Calculated properties

Crystal	Case	Method	Length of the new H-Si bond in the product [Å]
Cl-terminated Si(001)-(2×1) under +1.5% biaxial strain	reaction SiH4(g) + Cl* → H* + SiH3Cl(g) (exchange with a surface group; the two bonds swap partners) at a surface Si atom, in-plane supercell area 2.44 nm²	r2SCAN+rVV10	1.49